Calculated properties

crystal; space group; system; method; remark; result
Ir(C2H4)2(C5H7O2) on CO-precovered Ir(211) (7.7 CO per nm²); -; 1.82 nm² cell, acac: acetylacetonate; r2SCAN+rVV10//rev-vdW-DF2; "the same calculation in rev-vdW-DF2 missed its lab check on clean surfaces; it may split as it lands"; adsorption energy relative to that on the clean surface (positive = destabilized) 2.40 eV
aqueous reaction of [Ag(C2H3N3)(H2O)2]⁺ with C2H3N3 to form [Ag(C2H3N3)2]⁺ and 2 H2O; -; ligand, in any protonation state: 1,2,4-triazole; ωB97M-V/SMD//B3LYP-D4 with 12 explicit outer waters; "this method missed its lab check; the method's mean absolute error on like measurements is 2.5 log units"; "log10 of the stability constant at 25 °C 3.3; ΔrG⦵(25 °C) -18.7 kJ/mol"
near-surface O diffusion into the Si-terminated Mo3Si(110) slab; -; adsorbed oxygen at 10.3 atoms per nm² (7 per cell), only the most loosely bound atom leaving the adlayer, from its most favorable surface site to its most favorable site at most 2.15 Å below the surface; RPBE + harmonic transition-state theory on rescaled rev-vdW-DF2 geometries and vibrations; not checked against measurements; "lg(k/s⁻¹) at 200 °C -9.5; lg(k/s⁻¹) at 300 °C -5.6; lg(k/s⁻¹) at 400 °C -2.8"
2×2 adatom structure of clean Ge(111); -; "reaction PH2C(CH3)3(g) → PH2* + C(CH3)3* (dissociative adsorption; PH2 goes to the Ge rest atom and C(CH3)3 to the Ge adatom) at an adatom and the nearest rest atom (bare Ge and bare Ge), 1.66 nm² surface cell"; transition-state theory on HSE06-D3(BJ)//r2SCAN+rVV10; r2SCAN+rVV10 missed its lab check on barriers; "log10 of the rate coefficient in s⁻¹ for crossing the barrier out of the adsorbed state at 300 °C -2.1; log10 of the rate coefficient in s⁻¹ for crossing the barrier out of the adsorbed state at 400 °C 0.1; log10 of the rate coefficient in s⁻¹ for crossing the barrier out of the adsorbed state at 500 °C 1.7"
wurtzite aluminum nitride; -; Be–Ca complex (Be_Al–Ca_Al), charge -1, spin 1/2, about C1 symmetry, nucleus: Be with 4 N at 1.79 to 1.82 Å, part of the defect, 1.79 Å from the atom with the most spin; HSE06 hybrid DFT; -; "⁹Be hyperfine eigenvalue with the smallest magnitude 2.69 MHz; ⁹Be hyperfine eigenvalue with the intermediate magnitude 5.15 MHz; principal ⁹Be hyperfine coupling largest in magnitude 6.07 MHz"
MgZnO2 (Pmc21) with 6.25% of the Mg sites occupied by In (1.3×10²¹ cm⁻³); -; chemically ordered alloy, periodic neutral impurities, r2SCAN lattice of the undoped host, spin-orbit coupling neglected; TASK on r2SCAN geometries; not checked against measurements; "change in energy on doping of the lowest level arising from the conduction band edge splitting -0.430 eV; spectral weight of the lowest level of the split conduction band edge 90 %; energy of the second-lowest split conduction-band-edge level in the doped crystal relative to the undoped edge 1.784 eV; spectral weight of the second-lowest sublevel of the split CBM 9 %"
beta-gallium oxide; No. 12; Ca–vacancy complex (Ca_Ga–V_O), with the Ga site 6-coordinated by O (⟨d⟩ = 2.00 Å) and the O site 3-coordinated by Ga (⟨d⟩ = 1.87 Å), net spin moment 1 μ_B at q = 0, 0 μ_B at q = -1, q = 0 metastable; HSE06 hybrid DFT; one charge is never the lowest (negative U); "offset ΔQ of the potential energy curve minima for charge states 0 and -1 3.68 amu^½ Å; ΔR_max between charge states 0 and -1 0.28 Å"
Ga-Zn-O in the amorphous phase (Ga:Zn at. ratio 1:2); -; O atom (bonded to 1 Ga and 3 Zn at 1.85 to 2.20 Å), no defects, quench #6; LAK on r2SCAN geometries; "such values missed their lab check; a learned potential made the glass"; electric quadrupole coupling constant C_Q of the O-17 nucleus -2.70 MHz
gaseous GaF2; -; name: gallium difluoride; binary-encounter-Bethe (BEB) theory on G0W0 levels//ωB97X-D3(BJ); not checked against measurements; "electron-impact ionisation rate coefficient for Maxwellian electrons at kT = 2 eV 5.1e-17 m³/s; electron-impact ionisation rate coefficient for Maxwellian electrons at kT = 3 eV 5.2e-16 m³/s; electron-impact ionisation rate coefficient for Maxwellian electrons at kT = 5 eV 4.2e-15 m³/s; electron-impact ionisation rate coefficient for Maxwellian electrons at kT = 10 eV 2.7e-14 m³/s"
tungsten carbide; No. 187; WC-type, [0001] tension under a constant hydrostatic tensile stress of 2 GPa, other stress components relaxed, stress and strain relative to the hydrostatic state; DFT (PBEsol); past the first instability in r2SCAN; "tensile Cauchy stress σ at a strain of 27.5% 107.7 GPa; tensile Cauchy stress σ at a strain of 30% 107.7 GPa; tensile Cauchy stress σ at a strain of 32.5% 106.4 GPa; tensile Cauchy stress σ at a strain of 35% 104.0 GPa"
the gas-phase protolysis Sn(CH3)4 + CH3OH → Sn(CH3O)(CH3)3 + CH4; -; -; CCSD(T)//ωB97X-D3(BJ); "the same calculation in ωB97M-V missed its lab check on activation energies; its basis overbinds saddles with such heavy atoms, so the barrier is probably too low"; ΔH‡(298 K) relative to separated reactants on the singlet surface 131.9 kJ/mol
Sc interstitial in carbon-doped oxide (SiCOH) with CH3:Si = 2:3; -; defect charge +2, energetically preferred site of each cell, arithmetic mean over cells; r2SCAN meta-GGA; "this method missed its lab check; the glass is a bond-switching model"; nearest-neighbour distance from Sc 2.21 Å
m-hafnium oxide; -; N–Sc complex (N_O–Sc_Hf), charge -1, spin 1/2, on the O site with 4 Hf at a mean 2.20 Å, about C1 symmetry, nucleus: O with 3 Hf at 2.04 to 2.16 Å, 2.78 Å from the atom with the most spin; PBEsol on HSE06 geometries; this charge is never the stable one; "isotropic hyperfine interaction with the oxygen-17 nucleus -6.67 MHz; anisotropic part b of the ¹⁷O hyperfine interaction (A∥ = a_iso + 2b) -7.00 MHz; ¹⁷O CQ -0.53 MHz; atomic spin population (Voronoi partitioning) 0.044 electrons"
4H-silicon carbide; -; Mg–Si complex (Mg_Si–Si_C), Si at the h site, C at the k site, total moment 2 μB for q = +2 and 1 μB for q = +1, metastable geometry for q = +2; r2SCAN meta-GGA; "it has rearranged away from the named sites; one charge is never the lowest (negative U); from an extrapolated curve; such barriers missed their lab check, and real ones can be far lower"; classical barrier to electron trapping by the defect in charge state +2, from configuration-coordinate curves 1.22 eV
H/Si(100)-(2×1) at 1 ML coverage (one H on each dimerized Si); -; "band of the rock of CH3 bonded to O (mixed with the O-C stretch of CH3 bonded to O; 2 modes per cell) at the reacting site after the step Si-H* + Hf(MeCp)2Me(OMe) → Si-Hf(MeCp)2(OMe)* + CH4, cell area 1.2 nm²"; DFT (PBEsol); "not checked against measurements; the product may have lower forms"; surface-normal component of the infrared intensity per cell 8.9 km/mol
polar orthorhombic (Pca21) HfO2 with Sc on 12.5% of the cation sites and W on 6.25% of the cation sites; -; stress-free, one quasi-random Hf26Sc4W2O64 cell, lowest unconstrained path found for polarization reversal in 32 formula units; r2SCAN+rVV10; -; "transition-state cell volume normalized per cation site 33.36 Å3; calculated band gap Eg (at the transition state) 3.1 eV"
Cl-transfer step SiCl3N(C(CH3)(NCH(CH3)2))(CH(CH3)2)* → SiCl2N(C(CH3)(NCH(CH3)2))(CH(CH3)2)* + Cl* on the Ni/Si-terminated NiSi(010) surface (axes b < a < c); -; -; r2SCAN+rVV10//rev-vdW-DF2; "not checked against measurements; a lower, chelated state may have been missed"; reaction energy for separately adsorbed reactants and products -1.52 eV
elementary step CH3OH* → CH3O* + H* on CH2CHCH2-covered Rh(211) with 2.8 preadsorbed CH2CHCH2 per nm²; -; surface cell area 1.07 nm²; harmonic transition-state theory on optB88-vdW//rev-vdW-DF2; the same calculation in rev-vdW-DF2 missed its lab check on clean surfaces' barriers; "200 °C forward rate constant, log10(k/s⁻¹) 6.7; 300 °C forward rate constant, log10(k/s⁻¹) 7.8; 400 °C forward rate constant, log10(k/s⁻¹) 8.5; log10 of the reverse rate constant in s⁻¹ at 300 °C, per site at unit coverages 5.0"
the reaction PH2* → PH* + H* on Al/Ru-terminated RuAl(110); -; -; harmonic transition-state theory on optB88-vdW//rev-vdW-DF2; "the same calculation in rev-vdW-DF2 missed its lab check on barriers; the saddle is mainly another motion than the bond's breaking"; "200 °C forward rate constant, log10(k/s⁻¹) 8.9; 300 °C forward rate constant, log10(k/s⁻¹) 9.7; 400 °C forward rate constant, log10(k/s⁻¹) 10.2; log10 of the reverse rate constant in s⁻¹ at 300 °C, per site at unit coverages 6.1"
the reaction Co(acac)2* → Co(acac)* + acac* on Si-terminated CoSi2(111) precovered with 4.7 I per nm²; -; 1.49 nm² cell, acac: acetylacetonate; RPBE//rev-vdW-DF2; getting through the layer probably has a higher barrier; apparent activation barrier, referenced to the gas-phase reactant 1.94 eV
(101)-oriented alpha-cristobalite SiO2 with 4.9 Q3 Si-OH surface sites per nm²; -; "band of the antisymmetric C-H stretch of CH3 bonded to Si (6 modes per cell) at the reacting site before the step O-SiMe3* + Si2Cl6 → O-Si(SiCl3)Cl2* + SiMe3Cl (earlier: SiMe3(NMe2) binds at O-H and loses NMe2 as HNMe2; SiCl3 = trichlorosilyl), cell area 1.6 nm²"; rev-vdW-DF2; such values missed their lab check in r2SCAN+rVV10; intensity-weighted mean harmonic frequency 3010 cm⁻¹
Ruddlesden-Popper Ba4Zr3O10; -; (001) film at +2% biaxial strain, space group Cmce, the ideal Ruddlesden-Popper cell's axes a ≤ b; r2SCAN+rVV10; not checked against measurements; "unit cell parameter a 4.277 Å; length of lattice vector b 4.277 Å; c 29.810 Å; V/f.u. 272.63 Å3; average bond angle at anions shared by neighboring octahedra 177.1 deg"
bilayer of α-In2Se3-type Al2Te3 (fourfold side down) on α-In2Se3-type Al2Te3 (fourfold side up) in AcBbA BaAcB stacking; -; stacking listed bottom to top, anions in uppercase; rev-vdW-DF2 in Quantum ESPRESSO on VASP's geometries; not checked against measurements; potential step (top vacuum minus bottom vacuum) 0.3 mV
A-type lanthanum oxide; -; H–H complex (H_i–H_i), C_2h-symmetric defect with net charge 0; HSE06 at r2SCAN's lattice; -; H-H bond distance at the defect site 0.747 Å
cubic indium oxide; -; Cd substitutional on In, indium site having 6 oxygen neighbours, mean distance 2.19 Å, excess of spin-up over spin-down worth 1 μB at charge 0 and 0 μB at charge -1; DD-r2SCAN; such values missed their lab check; "E(q = 0, Req of q = -1) − E(q = 0, Req of q = 0) 0.59 eV; electron–phonon coupling strength (Huang–Rhys factor) in charge state 0, from the geometry of charge state -1 13; effective phonon energy ħΩ in charge state 0, along the 0/-1 configuration coordinate 37 meV; E(q = -1, Req of q = 0) − E(q = -1, Req of q = -1) 0.67 eV; electron–phonon coupling strength (Huang–Rhys factor) in charge state -1, from the geometry of charge state 0 15; effective phonon energy ħΩ in charge state -1, along the 0/-1 configuration coordinate 39 meV"
cluster of 2 Co atoms on Mo(110) precovered with 0.5 ML of O at threefold sites in a (2×1) pattern; -; most stable structure found, including reactions with the surface; r2SCAN+rVV10; it reacts with the surface, and a lower structure may well be missing; "r_min(Co-Co) within the cluster 2.54 Å; shortest adsorbate–O(surface) distance 2.12 Å; cluster charge by Bader (QTAIM) partitioning 0.30 e; total Hirshfeld spin moment of the cluster 4.1 μB; cluster/support interaction energy with the isolated cluster kept at its adsorbed geometry (positive for attraction) 5.51 eV"
Ga-Zn-O in the amorphous phase (Ga:Zn at. ratio 5:1); -; "O atom (of a hydroxyl; neighbours Ga at 1.92 Å (which has 4 O), Ga at 1.95 Å (5 O); H at 0.993 Å; 0.99 Å from the defect) at interstitial H (charge +1; as a hydroxyl; nearest metals Ga at 2.3 Å, Ga at 2.4 Å, Ga at 2.7 Å, Ga at 2.9 Å and Ga at 3.0 Å)"; r2SCAN ΔSCF; "a learned potential made the glass; without the cell's charged background, about 0.2 eV higher per unit of positive charge"; oxygen 1s core-level binding energy minus its mean value in the film without defects 1.29 eV
interstitial H in amorphous Sn-Zn oxide (Sn:Zn = 1:2); -; mean over samples; r2SCAN + transition-state theory; "a learned potential made the glass; the activation energy is too high, to judge by measurements on In-Ga-Zn oxides"; "log D (base 10, D in cm²/s) for the +1 charge state at 100 °C -15.8; log D (base 10, D in cm²/s) for the +1 charge state at 200 °C -12.8; log D (base 10, D in cm²/s) for the +1 charge state at 300 °C -10.9; log D (base 10, D in cm²/s) for the +1 charge state at 400 °C -9.5"
amorphous WO3; -; one H2 molecule, at one cell's lowest site, centred 2.9 Å from the nearest atom of the undisturbed glass, closest contact H to O 2.67 Å, at rest; r2SCAN+rVV10; "a learned potential made the glass; its cells are open ones, with large voids; a structure isn't fully relaxed"; "highest harmonic frequency from the guest-only partial Hessian 4350 cm⁻¹; 2nd highest harmonic eigenfrequency of the guest with the glass immobilised 320 cm⁻¹; 3rd highest harmonic frequency from the guest-only partial Hessian 270 cm⁻¹; rigid-host harmonic frequency ω of guest mode 4 (in descending order of frequency) 210 cm⁻¹; rigid-host harmonic frequency ω of guest mode 5 (in descending order of frequency) 190 cm⁻¹; rigid-host harmonic frequency ω of guest mode 6 (in descending order of frequency) 180 cm⁻¹"
amorphous In-Ga oxide (In:Ga = 1:1); -; "In atom (with a share of the trapped electrons; neighbours O at 2.12, 2.16, 2.19, 2.34 and 2.38 Å; nearest metal In at 2.77 Å; 2.69 Å from the defect) at interstitial H (charge -1; as a hydroxyl; nearest metals Ga at 2.5 Å, In at 2.5 Å, In at 2.7 Å, In at 2.7 Å and In at 2.8 Å)"; HSE06 ΔSCF on r2SCAN geometries; "not checked against measurements; a learned potential made the glass; it may ionize in a larger cell; metals trap two of the electrons, and in HSE06 such forms are almost never as stable as charge +1; includes a lasting rearrangement of the glass; without the cell's charged background, about 0.2 eV higher per unit of positive charge"; indium 3d core-level binding energy minus its mean value in the film without defects -0.34 eV
the reaction Si3H8* → SiH3SiH2* + SiH3* on Si-terminated NiSi2(111) precovered with 5.2 CH2CHCH2 per nm²; -; 1.15 nm² cell; r2SCAN+rVV10//rev-vdW-DF2; "the same calculation in rev-vdW-DF2 missed its lab check on clean surfaces' barriers; the surface itself rearranges; the layer has a lower arrangement that the search missed; the search may have missed a lower arrangement of the layer; no saddle, and the path may rise further"; activation energy along the proposed path, from the adsorbed reactant 2.89 eV
missing O atom with Cl added, near the boundary of amorphous Al2O3 on amorphous SiO2; -; 0.6 Å into the a-Al2O3 from interface 1; r2SCAN meta-GGA; "one site in one model; a metastable level in HSE06; includes a wider rearrangement of the stack; its depth differs with its charge; the same calculation in HSE06 missed its lab check"; "ε(+1/0) − E_VBM, a-Al2O3 3.77 eV; ε(0/-1) − E_VBM, a-Al2O3 2.46 eV"